DFT results

compound, symmetry, case, method, result, measured
413 MAX phase AlTi4N3, -, (10-12)-oriented surface, r²SCAN, surface formation energy 2.16 J/m², -
KTaN2, Pna21, He interstitial defect, r²SCAN, He–host binding energy for a single guest atom -0.56 eV; volume change on inserting one He atom 4.5 Å^3; M_tot(host cell + one He atom) − M_tot(host cell) 0.00 μ_B, -
Sc2Hf10Ga4C7Br, R-3m, -, r²SCAN, mass density 10.22 g cm⁻³; signed distance to the hull of all other phases (positive above) 43 meV per atom; E_coh 6.68 eV per atom; D(EF) 0.24 per eV per atom, -
Fe2O3 (ferric oxide), Cmcm, -, r²SCAN, B0 79 GPa, "Fe2O3 (corundum, R-3c): bulk modulus = 206.6 GPa"
CsHf2Zr2N5, R-3m, (0001)-oriented surface, r2SCAN+rVV10, work function φ 2.26 eV, -
Cs6CaGe8, Pa-3, -, r²SCAN, ΔHf -0.34 eV per atom, -
La4C9, I-43d, -, r2SCAN+rVV10, net spin moment 0.00 μB/atom, -
Ti11N13, Fmmm, (100)-oriented surface, r²SCAN, work function φ 3.41 eV, -
Nd6Y6B5I49, C2, -, r²SCAN, average volume per atom 57.6 Å³/atom, -
LiCr4Mo(CO)20(C2HNF2)3(CN)F2, P1, -, HSE, theoretical VBM–CBM gap 2.44 eV, -
Ba4PdPt3Si4, R3, -, GGA-PBEsol, mass density 7.75 g cm⁻³; signed distance to the hull of all other phases (positive above) -1 meV per atom; D(EF) 0.23 per eV per atom, -
Na3SeF, P4/mbm, (210)-oriented surface, r²SCAN, surface formation energy 0.55 J/m², -